Calculated properties

In2V2O7 in Fd-3m by HSE06 hybrid DFT -> formation enthalpy -2.07 eV per atom
tetragonal Sr4CoNi3B4N4 in No. 111 by r2SCAN meta-GGA -> formation enthalpy -0.80 eV per atom
Sc5Ni3 in P4/ncc by r2SCAN meta-GGA -> formation enthalpy -0.33 eV per atom
orthorhombic Rb2PtP2 in No. 63 by r2SCAN+rVV10 -> formation enthalpy -0.63 eV per atom
monoclinic Ag2ZnSiS4 in No. 7 by r2SCAN meta-GGA -> formation enthalpy -0.62 eV per atom
hexagonal TlTa7O19 in No. 188 by r2SCAN meta-GGA -> formation enthalpy -2.87 eV per atom
orthorhombic CsBa12O12 in No. 69 by r2SCAN+rVV10 -> formation enthalpy -2.62 eV per atom
half-Heusler HfCoSb by r2SCAN+rVV10 -> formation enthalpy -0.71 eV per atom
cubic BaBe13 in No. 226 by GGA-PBEsol -> formation enthalpy 0.03 eV per atom
trigonal KNb24C12O8 in No. 164 by r2SCAN meta-GGA -> formation enthalpy -1.20 eV per atom
monoclinic Ag2Nb2VO7F3 in No. 4 by r2SCAN meta-GGA -> formation enthalpy -2.36 eV per atom
Ho3BiS6 in Ia-3 by r2SCAN meta-GGA -> formation enthalpy -1.90 eV per atom
triclinic MoGa6Al7Sb6As7O in No. 1 by r2SCAN+rVV10 -> formation enthalpy -0.34 eV per atom
larnite (C2S) by r2SCAN meta-GGA -> formation enthalpy -3.32 eV per atom [measured: formation enthalpy = -538 kcal/mol (β, single crystal, 298 K)]
monoclinic NaBa6GdZr2Ti6O24 in No. 8 by r2SCAN meta-GGA -> formation enthalpy -3.40 eV per atom
tetragonal CaPbS2 in No. 123 by r2SCAN+rVV10 -> formation enthalpy -1.56 eV per atom
monoclinic Ag15Pd2Ir15S32 in No. 10 by r2SCAN meta-GGA -> formation enthalpy -0.38 eV per atom
Ti2TaC3 in Immm by r2SCAN meta-GGA -> formation enthalpy -0.95 eV per atom
rhombohedral Os3IrSi4 in No. 146 by r2SCAN meta-GGA -> formation enthalpy -0.37 eV per atom
tetragonal Sn5TaO8 in No. 117 by r2SCAN meta-GGA -> formation enthalpy -1.75 eV per atom
Ta4SiTe4 in Pbam by r2SCAN meta-GGA -> formation enthalpy -0.60 eV per atom
BiSiSe3 in R-3 by r2SCAN+rVV10 -> formation enthalpy -0.48 eV per atom
triclinic LiZn4AuSi4F30 in No. 1 by r2SCAN+rVV10 -> formation enthalpy -2.84 eV per atom
orthorhombic KHf2S4 in No. 62 by r2SCAN meta-GGA -> formation enthalpy -1.76 eV per atom